First-principles data

With ωB97M-V/SMD//B3LYP-D4 with no outer waters, we obtain for the aqueous conversion of [CrOF4(H2O)] (distorted octahedral, singlet) to [CrOF4] (square pyramidal, singlet) (stoichiometry completed with H₂O(l)) (remark: not checked against measurements) a standard Gibbs energy change at 25 °C of 4.1 kJ/mol.